Calculated properties

When elpasolite K2NaCrF6 is calculated with HISS, the calculated bandgap energy is 7.4 eV.

We ran GGA-PBEsol on Fe2Pt [I41/amd] and found that its calculated bandgap energy is 0.0 eV.

We ran vdW-DF-cx on a 2D sheet of monoclinic Pb4O2SBr2 [C2/m, #12] (2-layer-thick film) and found that its calculated bandgap energy is 1.8 eV.

We ran r²SCAN on triclinic Ba2Se3 [P-1, #2] and found that its calculated bandgap energy is 1.5 eV.

When η-Mn3N2(101) surface (slab thickness = 10.9 Å) is calculated with HSE (remark: not the ground state), the calculated bandgap energy is 0.0 eV.

When trigonal Cs2PbF6(11-20) surface [P-3m1, #164] (slab thickness = 12.8 Å) is calculated with HSE, the calculated bandgap energy is 5.6 eV.

We ran HSE on rhombohedral W4Mo3(11-20) surface [R3m, #160] (slab thickness = 11.1 Å) and found that its calculated bandgap energy is 0.0 eV.

When the (100) surface of MnFeSn4 [I422] (9.7 Å film) is calculated with HSE, the calculated bandgap energy is 0.0 eV.

We ran r²SCAN on monoclinic In2Ga2N3As [Cm, #8] and found that its calculated bandgap energy is 0.0 eV.

When a (110) film of SrTiF6 (about 9 Å thick (on the ordered crystal's own axes), with Cl for the outermost F) is calculated with HISS, the calculated bandgap energy is 2.4 eV.

We ran HSE on monoclinic Rb3LuSc2Po6 [C2/m, #12] and found that its calculated bandgap energy is 1.5 eV.

We ran r²SCAN on the (111) surface of Pd6BBi2 [Fm-3m] (9.6 Å film) and found that its calculated bandgap energy is 0.0 eV.

When the (11-20) surface of Mg2HgZnTe4 [P3m1] (4.5 Å film) is calculated with AM05, the calculated bandgap energy is 2.7 eV.

When monoclinic CsZnInP2 [C2/m, #12] is calculated with HSE, the calculated bandgap energy is 1.6 eV.

When a 2D sheet of monoclinic V2MoSe6 [C2/m, #12] (2-layer-thick film) is calculated with HISS, the calculated bandgap energy is 0.0 eV.

When monoclinic CoOs3Ga [Cm, #8] is calculated with r²SCAN, the calculated bandgap energy is 0.0 eV.